When Pd_i in amorphous W$_2$N (relaxed from the largest voids, mean over sites) is calculated with r2SCAN (remark: a learned potential made the glass), the net atomic charge of Pd at its resting site from Bader analysis is -0.49 e, the atoms-in-molecules (AIM) volume of Pd at its stable site is 16.8 Å^3, the magnetic moment of Pd at its equilibrium site is 0.0 μ_B and the shortest interatomic distance from Pd after relaxation is 2.34 Å.